Simulation summary

When an ordered monolayer of the aminosilane C15H33NSi (O-H* + R-SiMe2(NMe2) → O-SiMe2R* + HNMe2, R = undec-10-enyl) on hydroxyl-terminated α-Al2O3(0001) (bridging OH, 15.3 nm⁻²) (2.56 molecules per nm², 2 per cell) is calculated with rev-vdW-DF2 (remark: this kind of calculation missed its lab check; such tilts were far too large), the average tilt of the tails away from the perpendicular to the surface is 53.5 deg.

When an O atom (bonded to 1 In and 2 Ga; 3.72 Å from the defect) at an O vacancy holding two H (charge +2; as one H on metal and a hydroxyl; the missing O was bonded to 1 In and 2 Ga; nearest metals Ga at 1.8 Å, Ga at 1.9 Å, In at 2.5 Å, Ga at 3.2 Å and Ga at 3.6 Å) in amorphous In-Ga-O with In:Ga = 1:5 is calculated with LAK on r2SCAN geometries (remark: such values missed their lab check; a learned potential made the glass), the NQCC C_Q for ¹⁷O is 5.07 MHz.